DFT results

[r2SCAN] MgAl2GeO6 (C2/c): electron density-of-states effective mass = 0.45 m₀, N_c at room temperature = 7.6e+18 cm⁻³, energy offset of the second conduction band from the first = 2.04 eV, hole effective mass m_h* = 3.1 m₀, hole DOS effective mass = 3.5 m₀, effective valence band density of states (300 K) = 1.6e+20 cm⁻³
[r2SCAN] Mg3ZnO4 (P4/mmm): electron density-of-states effective mass = 0.35 m₀, N_c at room temperature = 5.2e+18 cm⁻³, energy offset of the second conduction band from the first = 3.22 eV, hole effective mass m_h* = 0.87 m₀, hole DOS effective mass = 3.4 m₀, effective valence band density of states (300 K) = 1.6e+20 cm⁻³
[r2SCAN+rVV10] C₆H₁₄ClNO₅ (#4): electron density-of-states effective mass = 3.8 m₀, N_c at room temperature = 1.9e+20 cm⁻³, energy offset of the second conduction band from the first = 0.19 eV, hole effective mass m_h* = 17 m₀, hole DOS effective mass = 17 m₀, effective valence band density of states (300 K) = 1.7e+21 cm⁻³
[r2SCAN+U+rVV10] LiAgMn2Br6 (R3): electron density-of-states effective mass = 0.30 m₀, N_c at room temperature = 4.2e+18 cm⁻³, spacing of the two lowest conduction bands in the spin channel of the CBM = 0.44 eV, energy of the opposite-spin conduction band minimum above the CBM = 0.01 eV, hole effective mass m_h* = 3.7 m₀, hole DOS effective mass = 3.4 m₀